First-principles data

1. BiAsSe (Pnma, orthorhombic): mBEEF density of states within about 0.4 eV of the Fermi energy 0.081 states/eV per atom
2. Mg2CdSe3(010) surface (Cc, monoclinic), slab thickness = 12.7 Å: N12-SX electron affinity χ 3.4 eV
3. Co4N (tetracobalt nitride) (Pm-3m, cubic), cadmium-for-cobalt substitution (14-fold site), Cd doping level: 12.5%: PBEsol+SOC density of states within about 0.4 eV of the Fermi energy 1.142 states/eV per atom, net spin magnetization integrated over the cell 6.466 Bohr magnetons, maximum site-projected spin moment 1.716 Bohr magnetons, highest atom-resolved orbital moment mL in absolute value 0.105 Bohr magnetons
4. Mg3Y3CuZn2 (P-62m, hexagonal): r2SCAN mean atomic volume 22 Å³ per atom
5. Ca4Ag2Ga(10-11) surface (R-3m, rhombohedral), slab thickness = 8.8 Å: r2SCAN electron work function 2.7 eV
6. PdAg(11-20) surface (P-6m2, hexagonal), slab thickness = 4.2 Å: EAM (force field) specific surface energy 1.4 J/m²
7. In2GaAl3Sb6 (P-4m2, tetragonal), neutral antimony vacancy defect (site 3 of 3), supercell of 24 atoms: r2SCAN average displacement of first-nearest-neighbor atoms away from the defect site -0.206 Å, largest displacement magnitude among host-lattice atoms 1.338 Å
8. Fe3Co2Pt7Ni2 (P4/mmm, tetragonal), aluminum-for-platinum substitution (next to 8 Co and 4 Pt), Al doping level: 14.3%: PBEsol density of states within about 0.4 eV of the Fermi energy 1.083 states/eV per atom, spin polarisation of the electronic states near the Fermi level -33.70 %, net spin magnetization integrated over the cell 13.8 Bohr magnetons, maximum site-projected spin moment 2.896 Bohr magnetons
9. Ti2FeCoSb2 (P-4m2, tetragonal), neutral iron on the antimony site, supercell of 24 atoms: PBEsol+DMFT largest paramagnetic-state d-shell local moment at long times 1.742 Bohr magnetons, largest instantaneous d-shell magnetic moment 2.402 Bohr magnetons
10. Au3Sn4 (C2/m), (100) surface, 7.5 Å film: HSEsol density of states within about 0.2 eV of the Fermi energy 0.434 states/eV per atom
11. Ca2RhNi3Sb4 (P-4m2, tetragonal), neutral antimony vacancy defect (site 3 of 3), vs. pure elements, 30 atoms/cell: PBEsol ΔEf 3.1 eV
12. tetragonal SrCuO2, erbium-for-strontium substitution, on 1 of 8 sublattice sites: r2SCAN (remark: doubtful: it includes the strain energy of another functional's geometry) substitution energy E_sub -2.8 eV